Simulation summary

crystal	system	functional	remark	result
amorphous In-Ga oxide (In:Ga = 2:1)	O atom (neighbours In at 2.09 Å (which has 6 O), In at 2.19 Å (6 O), In at 2.20 Å (6 O), In at 2.30 Å (5 O); 2.88 Å from the defect) at an O vacancy (charge +2; the missing O was bonded to 4 In; nearest metals In at 1.8 Å, In at 2.3 Å, In at 2.5 Å, In at 2.8 Å and Ga at 3.5 Å)	r2SCAN	not checked against measurements; a learned potential made the glass; includes a lasting rearrangement of the glass; without the cell's charged background, about 0.2 eV higher per unit of positive charge; with the core hole its sign may differ	O 1s binding energy shift without final-state effects, relative to the O average in the defect-free film 0.37 eV; initial-state chemical shift of the O 1s XPS binding energy from the same atom's defect-free value 0.78 eV
N<sub>2</sub>H<sub>4</sub>(ads) → NH<sub>2</sub>NH(ads) + H(ads) on Mo(110) at a Cl precoverage of 5.3 nm⁻²	supercell area of 1.12 nm²	harmonic transition-state theory on rev-vdW-DF2	this method missed its lab check on clean surfaces' barriers; the layer rearranges into a higher form than its reference, and a lower one may exist; any barrier to entering the layer is left out	log10(reaction probability per collision from the gas) at 300 °C, site blocking by the layer ignored 0.0